Task: estimate the PBE0-D3(BJ)//ωB97X-D3(BJ) result for the gas-phase electron-impact dissociative ionization LaOF + e⁻ → F⁺ + LaO + 2e⁻ (remark: not checked against measurements).
Answer: thermochemical threshold at 0 K 23.44 eV